First-principles data

Crystal & Space group & System & Functional & Al–F separation in the most stable configuration found [Å] \\
\hline
Ru & P63/mmc & Al-F pair (Al on Ru's site and F off-centre on a vacant Ru site), 96-site supercell & r2SCAN & 1.86 \\